Formula & Symmetry & Functional & E$_g$ (r2SCAN, no SOC) [eV] \\
\hline
GaH2P3O10 & P21/c & r²SCAN & 6.13 \\